Simulation summary

GW (G0W0@PBEsol) predicts that CuH (space group P63mc) (+1% biaxial strain in the (10-10) plane) has a calculated lowest direct band-gap energy E<sub>dir</sub> of 1.735 eV.